r2SCAN+rVV10 run on CuSn2Te3 [R3m], NM calculation finished: volume per atom = 29.2 Å^3/atom
DFT (r2SCAN) run on Nb3Se4 [P63/m] finished: rms Fermi velocity = 2.16 10⁵ m/s, a-axis plasma energy ħω_p = 0.54 eV, ωp,b = 0.54 eV, plasma frequency along the c axis = 2.80 eV
DFT (r2SCAN) run on pyrite-type NiP2, (111) surface plane, NM calculation finished: work function Φ = 5.10 eV
hybrid DFT (HSE06) run on AgMg2InS4 [Cm] finished: highest zone-centre vibrational wavenumber from HSE06, excluding the LO shift = 377 cm-1, HSE06 integrated intensity of the strongest infrared band = 447 km/mol per formula unit, volume-normalized sum of all IR mode intensities calculated with HSE06 = 13.62 km/mol per Å³, relative contribution of the most intense peak to the total infrared intensity at the HSE06 level = 17 %, HSE06 frequency of the most intense IR mode = 280 cm-1